Simulation summary

We ran r2SCAN+rVV10 on hexagonal Sr5As3H (P63/mcm, No. 193) and found that its in-plane (ab) hole effective mass is 0.40 m_e and its m_h* (∥ c) is 0.17 m_e.
When Rb2Mn(SeO4)2·6H2O (P21/c) is calculated with r2SCAN+U, the hole effective mass at 4 degrees from the crystallographic a direction is 24 m_e.
When triclinic C12H10CoN4O6V2 (P-1, No. 2) is calculated with r2SCAN+rVV10, the valence-band hole effective mass at an angle of 10° to the reciprocal axis a* is 44 m_e.
We ran r²SCAN on tetragonal K3ReH8 (I-42m, No. 121) and found that its in-plane (ab) hole effective mass is 7.0 m_e and its m_h* (∥ c) is 39 m_e.
When Rb2Zn3RuF12 (R-3m) is calculated with r²SCAN, the m_h* (∥ c) is 34 m_e.
When monoclinic PuTiO3Cl (C2/m, No. 12) is calculated with r²SCAN, the m_h* (∥ b) is 16 m_e.
When tetragonal Li2BaHfS4 (I-42m, No. 121) is calculated with r²SCAN, the in-plane (ab) hole effective mass is 1.3 m_e and the m_h* (∥ c) is 1.0 m_e.
When orthorhombic ScPuO3 (Pnma, No. 62) is calculated with r²SCAN, the a-axis hole effective mass is 11 m_e, the m_h* (∥ c) is 26 m_e and the m_h* (∥ b) is 35 m_e.
When hexagonal GdHPo (P-6m2, No. 187) is calculated with r²SCAN, the in-plane (ab) hole effective mass is 0.41 m_e and the m_h* (∥ c) is 2.0 m_e.
We ran r2SCAN+rVV10 on monoclinic BiAtCl2 (C2/m, No. 12) and found that its [101] hole mass is 1.7 m_e, its m_h* (∥ b) is 2.6 m_e and its hole effective mass along a direction 3° from [10−1] is 2.7 m_e.
When BP2H5 (P1) is calculated with r2SCAN+rVV10, the hole effective mass along a direction 10° from [1−10] is 0.57 m_e, the hole effective mass along a direction 20° from [110] is 2.7 m_e and the m_h* (13° from c*) is 5.5 m_e.
We ran r2SCAN+U+rVV10 on triclinic WTeCl9 (P-1, No. 2) and found that its valence-band hole effective mass at an angle of 7° to the reciprocal axis a* is 2.6 m_e, its valence-band hole effective mass at an angle of 8° to c is 5.2 m_e and its hole effective mass at 4° from the normal to the ac plane is 7.9 m_e.
When triclinic C21H15NO3 (P-1, No. 2) is calculated with r2SCAN+rVV10, the hole effective mass along a direction 13° from [10−1] is 3.3 m_e, the hole effective mass along a direction 26° from [101] is 12 m_e and the hole effective mass m_h* at 5° from [010] is 33 m_e.
When rhombohedral Sr2SbI (R-3m, No. 166) is calculated with r2SCAN+rVV10, the in-plane (ab) hole effective mass is 1.4 m_e and the m_h* (∥ c) is 2.2 m_e.
When orthorhombic MgTeO4 (Cmmm, No. 65) is calculated with r²SCAN, the a-axis hole effective mass is 1.2 m_e, the m_h* (∥ c) is 1.9 m_e and the m_h* (∥ b) is 2.2 m_e.
We ran r²SCAN on tetragonal Zr3Pd4Sb4 (I-42m, No. 121) and found that its in-plane (ab) hole effective mass is 0.51 m_e and its m_h* (∥ c) is 1.6 m_e.